According to HSEsol, Ge2Sc2Te5 (space group P-3m1) has a calculated band gap of 1.03 eV.
According to r²SCAN, BiAsSe<sub>4</sub> (space group No. 88) has a calculated band gap of 0.00 eV.
According to GGA-PBEsol, Mg2Pt (space group P6222) has a calculated band gap of 0.00 eV.
According to HSE06@PBE, SnCdO<sub>2</sub> (space group No. 99) (on the lattice of SnZnO2) has a calculated band gap of 0.98 eV.
At the GGA-PBEsol level, ordered Hf<sub>0.25</sub>Ti<sub>0.75</sub>O<sub>2</sub> (space group No. 65) (on the lattice of HfZr3O8) shows a calculated band gap of 1.09 eV.
According to rev-vdW-DF2, W<sub>3</sub>PtS<sub>5</sub>Se<sub>3</sub> (space group No. 156) has a calculated band gap of 0.00 eV.
Measurements on ScYO3 (amorphous) find a band gap of 6.0 eV (film). According to HSE, ScYO<sub>3</sub> (space group No. 148) has a calculated band gap of 6.29 eV.
According to r²SCAN, HfGe2SiO8 (space group Pmmm) (+1.5% uniaxial strain along [001]) has a calculated band gap of 2.20 eV.